Calculated properties

We ran PBEsol+D3 on the orthorhombic Al2GeO5 (001) surface (Cmcm, No. 63) (9.4 Å thick) and found that its E_vac − E_VBM is 8.16 eV.
We ran r2SCAN+D3(BJ) on an As_Te center (site 4 of 4) in trigonal HfSnS2Te2 (P3m1, No. 156) (1-in-12 replacement) and found that its substitution energy is 0.78 eV.
When the (11-20) surface of SrY2S3 (P-3m1) (5.9 Å film) is calculated with r2SCAN meta-GGA, the ⟨dNN⟩ is 2.732 angstrom, the vertical distance between the film's topmost and bottommost nuclei is 4.176 angstrom and the minimum interatomic distance is 2.595 angstrom.
We ran GGA-PBEsol on monoclinic Sr6As3P (Cm, No. 8) and found that its electron effective mass m* is 0.43 m0.
We ran HISS on the (110) surface of RhGaO4 (I41md) (11.2 Å film) (remark: doubtful) and found that its computed minimum direct energy gap is 0.474 eV.
We ran HSE03 on the cubic CoPtZn2 (110) surface (Fm-3m, No. 225) (10.4 Å thick) and found that its vacuum work function is 4.67 eV.
When a neutral C_i center in tetragonal SrIn6Ga2 (P4/mmm, No. 123) (supercell size: 36 atoms) is calculated with r2SCAN meta-GGA, the N(E) within ~0.4 eV of EF is 0.394 states/eV per atom.
We ran GGA-PBEsol on the tetragonal La2NiAl4Ge2 (100) surface (I4/mmm, No. 139) (4.2 Å thick) and found that its N(E) within ~0.2 eV of EF is 0.578 states/eV per atom.
When a Ge_Cr center in tetragonal NiCr2Te4 (I41/amd, No. 141) (1-in-8 replacement) is calculated with GGA-PBEsol, the N(E) within ~0.4 eV of EF is 0.543 states/eV per atom, the spin polarization near the Fermi level is 18.37 %, the net spin magnetization integrated over the cell is 16.33 μB and the maximum atom-resolved spin moment is 2.801 μB.
We ran rev-vdW-DF2 on monoclinic TiRuO3 (P21/m, No. 11) (remark: doubtful) and found that its electron effective mass m* is 1.19 m0.
When a Zn_Mn center (6-fold site) in monoclinic FeMn2S4 (Cm, No. 8) (1-in-8 replacement) is calculated with SOGGA (remark: doubtful), the N(E) within ~0.4 eV of EF is 0.671 states/eV per atom, the spin polarization near the Fermi level is -3.63 %, the net spin magnetization integrated over the cell is 3.427 μB and the maximum atom-resolved spin moment is 3.454 μB.
We ran r2SCAN+rVV10 on a neutral Te_Sb center (site 3 of 3) in a sheet of ScSbSe2Te (30-atom cell, chemical potentials of the pure elements) (remark: doubtful: it includes the strain energy of another functional's geometry) and found that its E_form is 1.34 eV.
When a Li_Au center in fluorite-type AuIn2 (1-in-8 replacement) is calculated with PET-OMat-S (machine-learned potential), the substitution energy is 0.54 eV.
We ran vdW-DF-cx on a (001) film of Fe2AgS3 (about 11 Å thick, with Se for the outermost S) (remark: doubtful) and found that its N(E) within ~0.2 eV of EF is 0.715 states/eV per atom, its spin polarization near the Fermi level is -1.40 % and its maximum atom-resolved spin moment is 2.375 μB.
We ran HSE06 hybrid DFT on a neutral V_Ag center in tetragonal Ba2MgAg2 (P4/mbm, No. 127) (supercell size: 30 atoms) and found that its N(E) within ~0.4 eV of EF is 0.669 states/eV per atom.
We ran GGA-PBEsol on the trigonal SrCa3Cu4 (11-20) surface (P3m1, No. 156) (8.3 Å thick) and found that its vacuum work function is 3.07 eV.
When a Sn_P center (next to 4 Ga) in monoclinic Ga4Al2N3P3 (P2, No. 3) (1-in-6 replacement) is calculated with GGA-PBEsol, the substitution energy is 2.52 eV.
We ran HSE06 hybrid DFT on Pb substituting for In in InAl4AsSb4 (R3m) (1 in 4) and found that its computed E_LUMO − E_HOMO is 0.000 eV.
We ran DSH on tetragonal K2CoV2O7 (P-421m, No. 113) and found that its computed maximum bandgap in the neighbourhood of the Fermi energy is 5.504 eV, its computed E_LUMO − E_HOMO is 5.504 eV and its maximum atom-resolved spin moment is 2.707 μB.
We ran DFT-LDA on the (11-20) surface of Nb2C (P-3m1) (7.8 Å film) (remark: doubtful: it includes the strain energy of another functional's geometry) and found that its γ_surf is 3.38 J/m^2.
When Ta5AlSi2 (I4/mcm) is calculated with LDA+SOC (remark: doubtful: it includes the strain energy of another functional's geometry), the formation energy is -0.54 eV/atom.
When orthorhombic Ca2CuO3 (dicalcium cuprate) (Immm, No. 71) is calculated with optPBE-vdW, the N(E) within ~0.4 eV of EF is 0.132 states/eV per atom.
When a S_P center in tetragonal Ga4NP2As (P-4m2, No. 115) (1-in-8 replacement) is calculated with GGA-PBEsol, the computed E_LUMO − E_HOMO is 0.000 eV.
When the (11-20) surface of Ag2CuAl2 (R3m) (4.3 Å film) is calculated with HSE06 hybrid DFT, the computed bandgap energy is 0.00 eV.